## tetragonal NaTaN2 (I-42d, tetragonal)
HSE06 hybrid DFT results
computed minimum vertical gap between the valence and conduction bands: 3.87 eV